Formula; System; Theory; Remark; Result
α-cristobalite SiO2(101) surface with 4.9 single silanol groups per nm²; "band of the Hf-O stretch of OH bonded to Hf (mixed with the motion of the slab's own bonds; the highest in wavenumber of 3 such; one mode per cell) at the reacting site before the step Hf-O-H* + InMe3 → Hf-O-InMe2* + CH4 (earlier: HfCl4 binds at O-H and loses Cl as HCl, then H2O replaces the grafted group's Cl with OH, releasing HCl (three times)), simulation cell of 1.6 nm²"; DFT (PBEsol); "not checked against measurements; less sure, as it couples to atoms that were held"; IR intensity per cell with the field normal to the surface 63 km/mol
Ga vacancy near the SiO2/Al0.25Ga0.75N interface, polar faces; IF 1, metal-face (0001) Al0.25Ga0.75N against SiO2, depth 5.8 Å in Al0.25Ga0.75N, NN: 4 N; TASK; "one site in one model; a broken-symmetry spin state; the same calculation in HSE06 missed its lab check"; defect transition level (0/-1) above E_V of Al0.25Ga0.75N 0.47 eV
(2×1) dimer reconstruction of silicon (100) bearing one chemisorbed hydrogen atom on each dimer atom; reaction Si-H* + InCl3 → Si-InCl2* + HCl (ligand exchange on a hydrogen-ended surface), simulation cell of area 1.18 nm²; transition-state theory on HSE06-D3(BJ)//r2SCAN+rVV10; "not checked against measurements; a higher saddle may lie on the way; other bonds change too"; "log10 of the reaction rate per free site (s⁻¹) from the gas phase at 1 Torr and 100 °C -0.7; log10 of the reaction rate per free site (s⁻¹) from the gas phase at 1 Torr and 200 °C -0.2; log10 of the reaction rate per free site (s⁻¹) from the gas phase at 1 Torr and 300 °C 0.1; log10 of the reaction rate per free site (s⁻¹) from the gas phase at 1 Torr and 400 °C 0.4; log10(k_f/s⁻¹) at 100 °C starting from the adsorbed pre-reaction complex -0.7; log10(k_f/s⁻¹) at 200 °C starting from the adsorbed pre-reaction complex 2.2"
regular Si-Si bond with added H near the interface of SiO2 on relaxed Si0.5Ge0.5(001); 0.7 Å from interface 2 on the Si0.5Ge0.5 side; DFT (r2SCAN); "one site in one model; not checked against measurements"; "binding energy of H relative to a free H atom (positive if bound), charge state 0 before and after binding 1.34 eV; binding energy with respect to free atomic hydrogen (positive if favorable) for a Fermi level at the Si0.5Ge0.5 valence band edge 1.64 eV; E_b vs. free H atom (E_F = E_v + E_g/2 in Si0.5Ge0.5, > 0 if bound) 1.34 eV"